Calculated properties

According to GGA-PBEsol, Fe7Co5PtNi [#99] (external pressure of 10 GPa) has a DOS near E_F (about ±0.4 eV) of 0.960 states/eV per atom, a spin polarization ratio near the Fermi energy of -57.42 % and a largest single-site spin moment (m_max) of 2.702 μ_B.
At the rev-vdW-DF2 level, Nb2Re2Se5Te3 [P3m1] (on the lattice of Pt2Re2Se5Te3) shows a DOS near E_F (about ±0.4 eV) of 0.716 states/eV per atom and a spin polarization ratio near the Fermi energy of 3.34 %.
At the GGA-PBEsol level, KLiAgF6 [P-31c] (remark: doubtful: the average over energy may be far from the value at the Fermi level itself, and can even change the other way) shows a DOS near E_F (about ±0.4 eV) of 0.608 states/eV per atom.
At the GGA-PBEsol level, La12Pb3Al [#123] shows a DOS near E_F (about ±0.4 eV) of 1.202 states/eV per atom, a modulus of rigidity (Hill average) of 24.50 GPa, an E_Hill of 62.30 GPa, an elastic constant C11 of 67.40 GPa, an elastic constant C12 of 34.46 GPa and an elastic constant C13 of 34.32 GPa.
At the TM level, MnFe2Ni8 [#12] shows a DOS near E_F (about ±0.4 eV) of 0.913 states/eV per atom, a spin polarization ratio near the Fermi energy of -45.89 % and a largest single-site spin moment (m_max) of 3.248 μ_B.
According to revTPSS, ordered Ge1.25Si1.75C [#6] (external pressure of 20 GPa) has a DOS near E_F (about ±0.4 eV) of 0.119 states/eV per atom.
According to HISS, PuSi2 [#65] has a DOS near E_F (about ±0.4 eV) of 0.379 states/eV per atom and a largest single-site spin moment (m_max) of 4.808 μ_B.
At the LDA level, Ir2NiCuAl2 [#99] (uniaxial strain ε = -1.2% along [110]) shows a DOS near E_F (about ±0.4 eV) of 0.540 states/eV per atom.
According to GGA-PBEsol, Fe2Pd9Bi [#139] (ordered, space group I4/mmm, 56% unlike pairs) has a DOS near E_F (about ±0.4 eV) of 0.924 states/eV per atom, a spin polarization ratio near the Fermi energy of -44.57 %, a largest single-site spin moment (m_max) of 3.401 μ_B and a ΔE relative to the P4/mmm configuration of 10.32 meV atom⁻¹.
At the optB86b-vdW level, FeN [I4/mmm] shows a DOS near E_F (about ±0.4 eV) of 1.187 states/eV per atom and a largest single-site spin moment (m_max) of 2.000 μ_B.
According to r²SCAN, Ag3GeS4 [#31] has a DOS near E_F (about ±0.4 eV) of 0.594 states/eV per atom.
According to GGA-PBEsol, TiSe2 [#60] has a DOS near E_F (about ±0.4 eV) of 0.444 states/eV per atom.
At the optPBE-vdW level, Mn2IrCo2PdAl2 [#99] shows a DOS near E_F (about ±0.4 eV) of 0.518 states/eV per atom, a spin polarization ratio near the Fermi energy of 47.39 % and a largest single-site spin moment (m_max) of 3.315 μ_B.
At the HSE06 level, VW3S4Te4 [#156] shows a DOS near E_F (about ±0.4 eV) of 0.238 states/eV per atom and a spin polarization ratio near the Fermi energy of 10.93 %.
At the SCAN level, VPd [P4/mmm] shows a DOS near E_F (about ±0.4 eV) of 0.898 states/eV per atom.
At the rSCAN level, MgZr3C2 [#194] shows a DOS near E_F (about ±0.4 eV) of 0.517 states/eV per atom.
At the r2SCAN+rVV10 level, ordered Ta2.75Nb0.25Cr [#221] shows a DOS near E_F (about ±0.4 eV) of 1.187 states/eV per atom.
According to HISS, Ba4Sn2As5 [#10] has a DOS near E_F (about ±0.4 eV) of 0.365 states/eV per atom.
At the LDA level, IrCo3Si8 [#65] shows a DOS near E_F (about ±0.4 eV) of 0.347 states/eV per atom.
According to GGA-PBEsol, ordered Zr0.5Ti0.5Ta6W [#202] (uniaxial strain ε = +2% along [110]) has a DOS near E_F (about ±0.4 eV) of 1.013 states/eV per atom, an E_strain of 2.748 meV atom⁻¹ and a uniaxial stress (tension positive) of 2.565 GPa.
At the optB86b-vdW level, Zr3Ni4Si3Ge [#44] (ε_biax = -3% in the (001) plane) shows a DOS near E_F (about ±0.4 eV) of 0.402 states/eV per atom.
According to HSE06, Fe13Ge3 [#221] (uniaxial strain ε = -1.5% along [110]) has a DOS near E_F (about ±0.4 eV) of 0.339 states/eV per atom, a spin polarization ratio near the Fermi energy of -31.16 % and a largest single-site spin moment (m_max) of 3.087 μ_B.
At the BEEF-vdW level, PtGe4 [#152] shows a DOS near E_F (about ±0.4 eV) of 0.308 states/eV per atom.
According to v2-sregTM, Fe3Pd5 [#65] (in the ferromagnetic phase) has a DOS near E_F (about ±0.4 eV) of 0.793 states/eV per atom, a spin polarization ratio near the Fermi energy of -62.90 % and a largest single-site spin moment (m_max) of 3.188 μ_B.
At the GGA-PBEsol level, SnNbPt2Se8 [#10] shows a DOS near E_F (about ±0.4 eV) of 0.313 states/eV per atom.
According to AM05, NaRuO3 [R-3c] (remark: not the ground state) has a DOS near E_F (about ±0.4 eV) of 0.736 states/eV per atom and a spin polarization ratio near the Fermi energy of 4.99 %.
At the GGA-PBEsol level, MgTi3Fe8 [#160] (remark: doubtful) shows a DOS near E_F (about ±0.4 eV) of 0.960 states/eV per atom, a spin polarization ratio near the Fermi energy of -3.03 % and a largest single-site spin moment (m_max) of 1.604 μ_B.
At the HISS level, Mo4SnSTe9 [#8] shows a DOS near E_F (about ±0.4 eV) of 0.192 states/eV per atom.
According to HSE06, ordered TiNiSi0.5Ge0.5 [#11] (external pressure of 12 GPa) (remark: doubtful: the average over energy may be far from the value at the Fermi level itself, and can even change the other way) has a DOS near E_F (about ±0.4 eV) of 0.201 states/eV per atom.
According to GGA-PBEsol, Ta7Co6 [R-3m] has a DOS near E_F (about ±0.4 eV) of 1.038 states/eV per atom.
At the TPSS level, CrPd9Ag2 [P4/mmm] (spins ferromagnetic) shows a DOS near E_F (about ±0.4 eV) of 1.126 states/eV per atom, a spin polarization ratio near the Fermi energy of 21.57 % and a largest single-site spin moment (m_max) of 2.945 μ_B.
According to LDA, CdPd5Zn2 [#139] has a DOS near E_F (about ±0.4 eV) of 0.356 states/eV per atom.